formula & symmetry & theory & remark & result \\
\hline
GeSi3 & P-4m2 & DFT (PBE) & - & elastic constant C33 141.5 GPa; elastic constant C44 71.86 GPa; Poisson's ratio (Hill average) 0.201; Vickers hardness (empirical estimate) 9.089 GPa; longitudinal speed of sound in a polycrystal 7.238 km/s; transverse speed of sound in a polycrystal 4.426 km/s \\
HgCd2BeS4 & Pm & DFT (PBEsol) & - & calculated band gap 0.86 eV \\
Ag2InSn & P4/mmm & PBE+SOC & - & density of states within about 0.2 eV of the Fermi level 0.325 states/eV per atom; mean Fermi velocity 11.42 10⁵ m/s \\
Te (tellurium) & C2/m & PBE+D3(BJ) & doubtful: it relaxed to a cell whose proportions differ from the given one's by over 8% & density of states within about 0.2 eV of the Fermi level 0.481 states/eV per atom; mean Fermi velocity 8.325 10⁵ m/s \\